1. cubic rhodium aluminide (Pm-3m, #221), isolated 0.74 nm thick (100) slab, 5-atomic-layer slab with two Al-terminated surfaces: RPBE on rescaled r2SCAN geometries (remark: functionals differ widely on its moments) maximum magnetic moment per atomic site 0.07 μ_B, minimum atomic magnetic moment m<sub>min</sub> (negative when opposite to the largest moment) -0.07 μ_B, net total of the atom-resolved magnetic moments (5-atom cell) 0.00 μ_B
2. hydroxylated monoclinic ZrO2(-111), with 4.5 bridging OH per nm², reaction O-H* + Hf(NMe2)4 → O-Hf(NMe2)3* + HNMe2 (Hf(NMe2)4 = tetrakis(dimethylamido)hafnium), 1.33 nm² cell, gas at 10 Pa: transition-state theory on HSE06-D3(BJ)//r2SCAN+rVV10 (remark: r2SCAN+rVV10 missed its lab check on sticking probabilities) log10(k<sub>rev</sub>/s⁻¹) at 250 °C 6.7, log10 of the reaction probability at 250 °C 0.0
3. short-circuited metal-insulator-metal stack (metal: Mo(110), insulator: wurtzite AlN(0001)), t<sub>FE</sub> = 6 cation layers, Mo (bcc) strained to the FE, abrupt interfaces, single domain: r2SCAN+rVV10 (remark: not checked against measurements) average out-of-plane polar displacement of cations relative to anions in the bulk 0.59 Å
4. cyclic C(O)CCHCHCCHCHCH<sub>2</sub> adsorbed on the Rh(211) surface: RPBE//rev-vdW-DF2 (remark: the same calculation in rev-vdW-DF2 missed its lab check) formation energy relative to H<sub>2</sub>O(g), CH<sub>4</sub>(g) and H<sub>2</sub>(g) 11.68 eV